Calculated properties

Ba2GeTe5 [Cm] was studied in r2SCAN+rVV10, where its energy above the convex hull equals 90 meV per atom, its atomization energy per atom equals 3.66 eV per atom, its ρ equals 5.41 g/cm³ and its formation energy with SOC equals -1.029 eV per atom. Experimentally, Ba2GeTe5 (orthorhombic) has a density of 5.863 g/cm³ (single crystal, X-ray density). Within r²SCAN, Ba2LaAg5S6 [No. 12] is found to have an Ag 4d orbital occupancy per atom of 9.8, a barycentre of the filled part of the Ag 4d band referenced to the valence band edge E_v of -3.53 eV, a Ba 5p orbital occupancy per atom of 6.0, a barycentre of the filled part of the Ba 5p band referenced to the valence band edge E_v of -12.71 eV, a La 5d orbital occupancy per atom of 1.9 and a La 4f orbital occupancy per atom of 0.2. Ba2(OH)2IBr [No. 156] was studied in r²SCAN, where its conduction-band density-of-states effective mass equals 0.41 m_e, its N_c at 300 K equals 6.6e+18 cm^-3, its CB1–CB2 separation equals 0.62 eV, its effective hole mass equals 2.1 m_e, its m_dh* equals 4.8 m_e and its N_v at 300 K equals 2.6e+20 cm^-3. Li4CoF7 [No. 44] was studied in r2SCAN+U, where its energy offset ΔE to the next same-spin valence band equals 0.07 eV.